{"formula": "Al single atom on a free-standing 1H-MoSe2 monolayer with a single O-for-Se substitution in the top Se layer", "case": "transition-state structure for through-plane migration across the sheet", "xc": "r2SCAN+rVV10", "deformation energy, E_def, of the 2D sheet [eV]": 5.16}
{"formula": "single W atom on freestanding 1H-phase TaS2 monolayer with two S vacancies on opposite faces at nearest sites", "case": "transition-state structure for through-plane migration across the sheet", "xc": "rev-vdW-DF2", "deformation energy, E_def, of the 2D sheet [eV]": 2.88}
{"formula": "single Nb atom on freestanding 1T-PtS2 monolayer with one S vacancy in the top S layer", "case": "transition-state structure for through-plane migration across the sheet", "xc": "r2SCAN+rVV10", "deformation energy, E_def, of the 2D sheet [eV]": 2.38}
{"formula": "Cd adatom on free-standing h-BN monolayer containing a four-atom nanopore (one N and its three nearest neighbours) with one H attached to each of its 6 rim atoms", "case": "transition-state structure for through-plane migration across the sheet", "xc": "r2SCAN+rVV10", "deformation energy, E_def, of the 2D sheet [eV]": 0.87}
{"formula": "one Cs adatom on free-standing monolayer h-BN with a tetravacancy (one N and its three neighbours removed) with O substituted at all 6 rim sites", "case": "transition-state structure for through-plane migration across the sheet", "xc": "r2SCAN+rVV10", "deformation energy, E_def, of the 2D sheet [eV]": 0.64}
{"formula": "isolated Y atom on defective free-standing ML GaS (one V_S, upper face)", "case": "transition-state structure for through-plane migration across the sheet", "xc": "r2SCAN+rVV10", "remark": "the highest hop lies on one face, not in the crossing", "deformation energy, E_def, of the 2D sheet [eV]": 2.87}
{"formula": "one Li atom on free-standing pristine monolayer 1H-MoS2, at 4% biaxial tension", "case": "at the transition state for passing through", "xc": "r2SCAN+rVV10", "deformation energy, E_def, of the 2D sheet [eV]": 2.35}
{"formula": "one In atom on free-standing monolayer InSe with one Se vacancy in the upper face", "case": "at the transition state for passing through", "xc": "r2SCAN+rVV10", "deformation energy, E_def, of the 2D sheet [eV]": 3.15}
{"formula": "single Cd atom on freestanding 1H-WSe2 monolayer with one Se vacancy in the top Se layer", "case": "transition-state structure for through-plane migration across the sheet", "xc": "r2SCAN+rVV10", "deformation energy, E_def, of the 2D sheet [eV]": 5.84}
{"formula": "one Ta atom on a perfect hexagonal SiO2 bilayer sheet without a substrate", "case": "transition-state structure for through-plane migration across the sheet", "xc": "r2SCAN+rVV10", "remark": "a lower path may be missing", "deformation energy, E_def, of the 2D sheet [eV]": 0.58}
{"formula": "one In atom on a perfect hexagonal SiO2 bilayer sheet without a substrate", "case": "transition-state structure for through-plane migration across the sheet", "xc": "r2SCAN+rVV10", "deformation energy, E_def, of the 2D sheet [eV]": 0.23}
{"formula": "one Mo atom on free-standing pristine monolayer 1H-MoS2, at 2% biaxial tension", "case": "at the transition state for passing through", "xc": "r2SCAN+rVV10", "deformation energy, E_def, of the 2D sheet [eV]": 6.73}
{"formula": "single Sc atom on freestanding 1H-NbS2 monolayer with one S vacancy in the top S layer", "case": "transition-state structure for through-plane migration across the sheet", "xc": "rev-vdW-DF2", "deformation energy, E_def, of the 2D sheet [eV]": 4.33}
{"formula": "isolated V atom on a suspended pristine 1H-MoS2 monolayer", "case": "transition-state structure for through-plane migration across the sheet", "xc": "r2SCAN+rVV10", "deformation energy, E_def, of the 2D sheet [eV]": 5.53}
{"formula": "single Rh atom on free-standing graphene with a six-atom vacancy (one ring removed) whose 6 edge atoms are each terminated by one H", "case": "transition-state structure for through-plane migration across the sheet", "xc": "r2SCAN+rVV10", "deformation energy, E_def, of the 2D sheet [eV]": 3.43}
{"formula": "one Ti atom on a free-standing trigonal-prismatic (1H) MoS2 monolayer with two adjacent S top-bottom pairs missing", "case": "transition-state structure for through-plane migration across the sheet", "xc": "r2SCAN+rVV10", "deformation energy, E_def, of the 2D sheet [eV]": 3.61}
{"formula": "one Ne atom on free-standing graphene with a 21.8° tilt boundary of pentagons and heptagons", "case": "saddle-point configuration for penetration", "xc": "r2SCAN+rVV10", "membrane deformation energy [eV]": 3.67, "total spin magnetic moment [μB]": 0.00}
{"formula": "lone zinc atom on a free-standing one-layer 1H-WS2 membrane with a top-side S vacancy dimer", "case": "transition-state structure for through-plane migration across the sheet", "xc": "r2SCAN+rVV10", "deformation energy, E_def, of the 2D sheet [eV]": 5.51}
{"formula": "single Rh atom on S-deficient freestanding monolayer 1T-ZrS2, with a closest pair of S atoms removed from the top and bottom surfaces", "case": "transition-state structure for through-plane migration across the sheet", "xc": "r2SCAN+rVV10", "deformation energy, E_def, of the 2D sheet [eV]": 1.07}
{"formula": "Ga adatom on free-standing h-BN monolayer containing a four-atom nanopore (one N and its three nearest neighbours) with one H attached to each of its 6 rim atoms", "case": "transition-state structure for through-plane migration across the sheet", "xc": "r2SCAN+rVV10", "deformation energy, E_def, of the 2D sheet [eV]": 0.63}
{"formula": "Ta single atom on free-standing 1L h-BN with a 5-7-7-5 Stone-Wales defect", "case": "transition-state structure for through-plane migration across the sheet", "xc": "r2SCAN+rVV10", "remark": "the atom heals the defect; the saddle is unconfirmed", "deformation energy, E_def, of the 2D sheet [eV]": 1.37}
{"formula": "single Y atom on freestanding 1H-phase MoSe2 monolayer with two Se vacancies on opposite faces at nearest sites", "case": "transition-state structure for through-plane migration across the sheet", "xc": "r2SCAN+rVV10", "deformation energy, E_def, of the 2D sheet [eV]": 3.85}
{"formula": "Au adatom on free-standing 1H-MoS2 monolayer with a Mo monovacancy", "case": "transition-state structure for through-plane migration across the sheet", "xc": "r2SCAN+rVV10", "deformation energy, E_def, of the 2D sheet [eV]": 0.45}
{"formula": "one Na atom on free-standing monolayer h-BN with a single N vacancy", "case": "at the transition state for passing through", "xc": "r2SCAN+rVV10", "deformation energy, E_def, of the 2D sheet [eV]": 6.37}
{"formula": "isolated Hf atom on a suspended pristine 1H-TaS2 monolayer", "case": "transition-state structure for through-plane migration across the sheet", "xc": "rev-vdW-DF2", "deformation energy, E_def, of the 2D sheet [eV]": 6.59}
{"formula": "one Y atom on a free-standing trigonal-prismatic (1H) MoS2 monolayer with two adjacent S top-bottom pairs missing", "case": "transition-state structure for through-plane migration across the sheet", "xc": "r2SCAN+rVV10", "deformation energy, E_def, of the 2D sheet [eV]": 2.41}
{"formula": "isolated Fe atom on a suspended pristine 1H-MoS2 monolayer", "case": "transition-state structure for through-plane migration across the sheet", "xc": "r2SCAN+rVV10", "deformation energy, E_def, of the 2D sheet [eV]": 3.81}
{"formula": "one Sn atom on free-standing monolayer 1H-WS2 with two neighbouring S vacancies in the upper face", "case": "at the transition state for passing through", "xc": "r2SCAN+rVV10", "deformation energy, E_def, of the 2D sheet [eV]": 6.58}
{"formula": "one Nb atom on defect-free freestanding single-layer 1T-PtSe2", "case": "transition-state structure for through-plane migration across the sheet", "xc": "r2SCAN+rVV10", "deformation energy, E_def, of the 2D sheet [eV]": 5.38}
{"formula": "single Cr atom on freestanding monolayer 1H-WS2 with one W and three adjacent S atoms removed from the upper face", "case": "transition-state structure for through-plane migration across the sheet", "xc": "r2SCAN+rVV10", "deformation energy, E_def, of the 2D sheet [eV]": 1.46}
{"formula": "isolated Mn atom on a suspended pristine 1H-NbS2 monolayer", "case": "transition-state structure for through-plane migration across the sheet", "xc": "rev-vdW-DF2", "deformation energy, E_def, of the 2D sheet [eV]": 3.04}
{"formula": "one Li atom adsorbed on 4% biaxially tensile-strained free-standing pristine monolayer 1H-WSe2", "case": "transition-state structure for through-plane migration across the sheet", "xc": "r2SCAN+rVV10", "deformation energy, E_def, of the 2D sheet [eV]": 1.91}